DFT results

PBE+U gives orthorhombic FKNi<sub>4</sub>O<sub>5</sub> in Cmmm a volume of 12 Å³ per atom.